First-principles data

compound & space group & functional & result \\
\hline
SrRh6Bi4 & P-6m2 & r2SCAN & net magnetization 0.00 Bohr magnetons per atom \\
CaBeAs$_{2}$ & I4/mmm, tetragonal & r2SCAN & width of the spectral range with hyperbolic behavior 1.66 eV; metric chroma (C*) 18; CIE 1976 lightness (L*) 60; a* value 16; b* 8; lowest principal plasma energy 0.43 eV \\
TaTeSe & P3m1, trigonal & r2SCAN+rVV10 & V/N 24.6 Å³ per atom \\
BiCl & C2/m & PBE+D3 & m$_{e}$* 0.22 m_e \\
LiRhPdSn & F-43m & r2SCAN & V/N 15.0 Å³ per atom \\
Nb$_{4}$C$_{2}$PBr$_{2}$ & R3m, rhombohedral & r2SCAN+rVV10 & mass density 6.68 g/cm³; decomposition energy (negative if stable) 36 meV/atom; atomization energy per atom 6.35 eV per atom; Fermi-level density of states 0.31 per eV per atom \\
AgZr$_{2}$(PO$_{4}$)$_{3}$ & R-3c, rhombohedral & DD-r2SCANH with spin-orbit coupling & energy by which the lowest direct gap exceeds the band gap with the DD-r2SCANH functional 0.00 eV \\
Rb2AgGaF6 & Fm-3m & HSE06 & calculated E$_{gap}$ 4.58 eV \\